{"compound": "Zr6Rh5Au intermetallic", "space_group": "Immm, #71", "method": "r2SCAN meta-GGA", "average Bader charge of Zr [e]": 1.58, "average Bader charge of Rh [e]": -1.58, "average Bader charge of Au [e]": -1.62}
{"compound": "calcium manganese niobium nitride Ca3MnNb3N8", "space_group": "R-3m, #166", "method": "r2SCAN meta-GGA", "average Bader charge of Ca [e]": 1.44, "average Bader charge of Mn [e]": 1.60, "average Bader charge of Nb [e]": 2.36, "average Bader charge of N [e]": -1.62}
{"compound": "ordered Rb0.5K0.5CdCl3", "space_group": "Cmcm, #63", "method": "r²SCAN+rVV10", "average Bader charge of Rb [e]": 0.86, "average Bader charge of K [e]": 0.88, "average Bader charge of Cd [e]": 1.19, "average Bader charge of Cl [e]": -0.69}
{"compound": "lanthanum titanium phosphide La3TiP5", "space_group": "P63/mcm, #193", "method": "r2SCAN meta-GGA", "average Bader charge of La [e]": 1.65, "average Bader charge of Ti [e]": 1.53, "average Bader charge of P [e]": -1.29}
{"compound": "calcium zinc indium germanide Ca3ZnIn3Ge2", "space_group": "P-62m, #189", "method": "r2SCAN meta-GGA", "average Bader charge of Ca [e]": 1.36, "average Bader charge of Zn [e]": -0.57, "average Bader charge of In [e]": -0.24, "average Bader charge of Ge [e]": -1.40}
{"compound": "Ba2Co(PO4)2", "space_group": "P21/c, #14", "method": "r²SCAN+U", "average Bader charge of Ba [e]": 1.68, "average Bader charge of Co [e]": 1.47, "average Bader charge of P [e]": 3.86, "average Bader charge of O [e]": -1.57}
{"compound": "YbCu4In intermetallic", "space_group": "F-43m, #216", "method": "r2SCAN meta-GGA", "average Bader charge of Yb [e]": 1.35, "average Bader charge of Cu [e]": -0.33, "average Bader charge of In [e]": -0.02}
{"compound": "francium thallium bromide Fr2TlBr4", "space_group": "I4/mmm, #139", "method": "r²SCAN+rVV10", "average Bader charge of Fr [e]": 0.87, "average Bader charge of Tl [e]": 0.88, "average Bader charge of Br [e]": -0.65}
{"compound": "BaAg2ZnAl", "space_group": "Imm2", "method": "r2SCAN meta-GGA", "average Bader charge of Ba [e]": 1.26, "average Bader charge of Ag [e]": -0.64, "average Bader charge of Zn [e]": -0.45, "average Bader charge of Al [e]": 0.47}
{"compound": "CuAg9 intermetallic", "space_group": "Pmmm, #47", "method": "r2SCAN meta-GGA", "average Bader charge of Cu [e]": 0.11, "average Bader charge of Ag [e]": -0.01}
{"compound": "BaH2", "space_group": "P63/mmc", "method": "r2SCAN meta-GGA", "average Bader charge of Ba [e]": 1.41, "average Bader charge of H [e]": -0.71}
{"compound": "La2ZnPtO6", "space_group": "P21/c", "method": "r2SCAN meta-GGA", "average Bader charge of La [e]": 2.17, "average Bader charge of Zn [e]": 1.39, "average Bader charge of Pt [e]": 1.52, "average Bader charge of O [e]": -1.21}
{"compound": "titanium nickel silicide Ti4NiSi", "space_group": "P4/mcc, #124", "method": "r2SCAN meta-GGA", "average Bader charge of Ti [e]": 0.84, "average Bader charge of Ni [e]": -1.64, "average Bader charge of Si [e]": -1.72}
{"compound": "K2SrCeTe4", "space_group": "P2/m", "method": "r²SCAN+rVV10", "average Bader charge of K [e]": 0.80, "average Bader charge of Sr [e]": 1.47, "average Bader charge of Ce [e]": 1.73, "average Bader charge of Te [e]": -1.20}
{"compound": "RbCaLaCl6", "space_group": "P-31c", "method": "r²SCAN+rVV10", "average Bader charge of Rb [e]": 0.89, "average Bader charge of Ca [e]": 1.60, "average Bader charge of La [e]": 2.13, "average Bader charge of Cl [e]": -0.77}
{"compound": "Ca3Au2In3 intermetallic", "space_group": "P-62m, #189", "method": "r2SCAN meta-GGA", "average Bader charge of Ca [e]": 1.38, "average Bader charge of Au [e]": -1.38, "average Bader charge of In [e]": -0.46}
{"compound": "EuTmCuS3", "space_group": "Cmcm", "method": "r2SCAN meta-GGA", "average Bader charge of Eu [e]": 1.52, "average Bader charge of Tm [e]": 1.94, "average Bader charge of Cu [e]": 0.39, "average Bader charge of S [e]": -1.28}
{"compound": "Ce6ZnSi2S14", "space_group": "P3, #143", "method": "r2SCAN meta-GGA", "average Bader charge of Ce [e]": 1.92, "average Bader charge of Zn [e]": 0.97, "average Bader charge of Si [e]": 2.71, "average Bader charge of S [e]": -1.28}
{"compound": "PbMo3(BO3)4", "space_group": "C2, #5", "method": "r²SCAN+U", "average Bader charge of Pb [e]": 1.51, "average Bader charge of Mo [e]": 2.20, "average Bader charge of B [e]": 2.42, "average Bader charge of O [e]": -1.48}
{"compound": "Cs2TlPaBr8", "space_group": "P2/m", "method": "r²SCAN+rVV10", "average Bader charge of Cs [e]": 0.86, "average Bader charge of Tl [e]": 0.72, "average Bader charge of Pa [e]": 2.43, "average Bader charge of Br [e]": -0.61}
{"compound": "cesium rubidium potassium iodide Cs2RbK3I6", "space_group": "C2/m, #12", "method": "r²SCAN+rVV10", "average Bader charge of Cs [e]": 0.80, "average Bader charge of Rb [e]": 0.83, "average Bader charge of K [e]": 0.83, "average Bader charge of I [e]": -0.82}
{"compound": "La2ZnSnS5", "space_group": "Cmc21", "method": "r2SCAN meta-GGA", "average Bader charge of La [e]": 1.93, "average Bader charge of Zn [e]": 0.92, "average Bader charge of Sn [e]": 1.09, "average Bader charge of S [e]": -1.18}
{"compound": "Eu2ZnVO2S2", "space_group": "P3m1, #156", "method": "r2SCAN meta-GGA", "average Bader charge of Eu [e]": 1.58, "average Bader charge of Zn [e]": 1.03, "average Bader charge of V [e]": 1.26, "average Bader charge of O [e]": -1.40, "average Bader charge of S [e]": -1.32}
{"compound": "NaInSn2I6", "space_group": "R3", "method": "r²SCAN+rVV10", "average Bader charge of Na [e]": 0.87, "average Bader charge of In [e]": 0.65, "average Bader charge of Sn [e]": 0.99, "average Bader charge of I [e]": -0.58}